Simulation summary

Calculations on the dissociative (e,2e) reaction of gas-phase Sn(SiCl3)Cl3 leading to neutral Sn(SiCl3)Cl2 and the Cl⁺ ion with B2GP-PLYP-D3(BJ)//ωB97X-D3(BJ) (remark: not checked against measurements) yield a thermochemical threshold at 0 K of 16.46 eV.
With B2GP-PLYP-D3(BJ)//ωB97X-D3(BJ), we obtain for the dissociative (e,2e) reaction of gas-phase ZrHF2 leading to neutral ZrHF and the F⁺ ion (remark: not checked against measurements) a thermochemical threshold at 0 K of 24.34 eV.
Calculations on dissociative ionization of gaseous InH(OH)2 by electron impact to give InH(OH) + OH⁺ + 2 e⁻ with B2GP-PLYP-D3(BJ)//ωB97X-D3(BJ) (remark: not checked against measurements) yield a thermochemical threshold at 0 K of 16.66 eV.
With ωB97M-V//ωB97X-D3(BJ), we obtain for the gas-phase ion-pair formation e⁻ + Hthd → (CH3)3CC(OH)CHCO⁻ (rearranged) + tBu⁺ + e⁻ (parent molecule: 2,2,6,6-tetramethyl-3,5-heptanedione (enol)) (remark: not checked against measurements) a thermochemical threshold at 0 K of 7.37 eV.
Calculations on the gas-phase dissociative ionization e⁻ + Te(iPr)Cl → Te(iPr) + Cl⁺ + 2 e⁻ with PBE0-D3(BJ)//ωB97X-D3(BJ) (remark: not checked against measurements; a structure keeps a stray imaginary mode) yield a thermochemical threshold at 0 K of 15.69 eV.
Calculations on the gas-phase dissociative electron attachment e⁻ + MoCl4(PMe3)2 → MoCl3(PMe3)2⁻ + Cl with r2SCAN-D4//ωB97X-D3(BJ) (remark: not checked against measurements) yield a thermochemical threshold at 0 K of 1.68 eV.
With r2SCAN-D4//ωB97X-D3(BJ), we obtain for the dissociative (e,2e) reaction of gas-phase NbF2Cl3 leading to neutral NbFCl3 and the F⁺ ion (remark: not checked against measurements) a thermochemical threshold at 0 K of 22.52 eV.
With PBE0-D3(BJ)//ωB97X-D3(BJ), we obtain for dissociative ionization of gaseous CoCl(CO)3 by electron impact to give CoCl(CO)2 + CO⁺ + 2 e⁻ (remark: not checked against measurements; a ground state's spin is unsure) a thermochemical threshold at 0 K of 14.95 eV.
With CCSD(T)//ωB97X-D3(BJ), we obtain for TeH⁻ formation from gaseous TeH(CF3) by electron-induced dipolar dissociation with loss of CF3⁺ (remark: not checked against measurements) a thermochemical threshold at 0 K of 9.18 eV.
Calculations on the gas-phase dissociative ionization e⁻ + MoCl4(OMe) → MoCl4 + OCH3⁺ (rearranged) + 2 e⁻ with B2GP-PLYP-D3(BJ)//ωB97X-D3(BJ) (remark: not checked against measurements) yield a thermochemical threshold at 0 K of 9.65 eV.
Calculations on dissociative electron ionization of gaseous Si(NC4H8) to rearranged NC4H8⁺ + Si + 2e⁻ (ligand: pyrrolidino) with ωB97M-V//ωB97X-D3(BJ) (remark: not checked against measurements) yield a thermochemical threshold at 0 K of 9.07 eV.
With ωB97M-V//ωB97X-D3(BJ), we obtain for the gas-phase dissociative electron attachment e⁻ + Ru(EtCp)Et(CO) → RuEt(CO) + EtCp⁻ (remark: not checked against measurements) a thermochemical threshold at 0 K of 2.45 eV.
With ωB97M-V//ωB97X-D3(BJ), we obtain for the gas-phase electron-impact dissociative ionization e + MoOBr3 → MoOBr2⁺ + Br + 2e (remark: not checked against measurements) a thermochemical threshold at 0 K of 11.68 eV.
Calculations on the gas-phase ion-pair formation e⁻ + PtMe(cod) → PtMe⁻ + cod⁺ + e⁻ (cod: 1,5-cyclooctadiene) with r2SCAN-D4//ωB97X-D3(BJ) (remark: not checked against measurements) yield a thermochemical threshold at 0 K of 9.20 eV.
Calculations on the gas-phase DEA channel RhBr(CO) + e⁻ → RhBr⁻ + CO with ωB97M-V//ωB97X-D3(BJ) (remark: not checked against measurements) yield a thermochemical threshold at 0 K of 0.04 eV.
With CCSD(T)//ωB97X-D3(BJ), we obtain for the gas-phase dissociative ionization e⁻ + Et2S → CH3CH2SCH2⁺ + CH3 + 2 e⁻ (parent molecule: diethyl sulfide) (remark: not checked against measurements) a thermochemical threshold at 0 K of 10.26 eV.
Calculations on the gas-phase dissociative ionization e⁻ + SeMe(iPr) → Se(iPr)⁺ + CH3 + 2 e⁻ with r2SCAN-D4//ωB97X-D3(BJ) (remark: not checked against measurements) yield a thermochemical threshold at 0 K of 10.92 eV.
With r2SCAN-D4//ωB97X-D3(BJ), we obtain for the gas-phase dissociative electron attachment e⁻ + COBr → CO + Br⁻ (remark: not checked against measurements) a thermochemical threshold at 0 K of -2.99 eV.
With B2GP-PLYP-D3(BJ)//ωB97X-D3(BJ), we obtain for the dissociative (e,2e) reaction of gas-phase CH2FI leading to neutral CH2F and the I⁺ ion (remark: this method's mean absolute error is over its lab check's limit) a thermochemical threshold at 0 K of 12.44 eV.
With ωB97M-V//ωB97X-D3(BJ), we obtain for the gas-phase dissociative electron attachment e⁻ + SnMe(OMe) → SnMe⁻ + OCH3 (remark: not checked against measurements) a thermochemical threshold at 0 K of 2.49 eV.
Calculations on the gas-phase dissociative ionization e⁻ + BHEt2 → BHEt⁺ + C2H5 + 2 e⁻ with ωB97M-V//ωB97X-D3(BJ) (remark: not checked against measurements) yield a thermochemical threshold at 0 K of 11.07 eV.
With PBE0-D3(BJ)//ωB97X-D3(BJ), we obtain for dissociative electron attachment to gas-phase RuH2F yielding RuHF⁻ + H (remark: not checked against measurements; a species has a lower, rearranged form) a thermochemical threshold at 0 K of 0.51 eV.
With r2SCAN-D4//ωB97X-D3(BJ), we obtain for the gas-phase dissociative electron attachment e⁻ + MoO2Cl2(SMe2) → MoOCl2(SMe2) + O⁻ (remark: not checked against measurements; a ground state's spin is unsure) a thermochemical threshold at 0 K of 4.43 eV.
Calculations on the gas-phase dissociative electron attachment e⁻ + MoCpMe → MoMe⁻ + Cp with PBE0-D3(BJ)//ωB97X-D3(BJ) (remark: not checked against measurements) yield a thermochemical threshold at 0 K of 2.79 eV.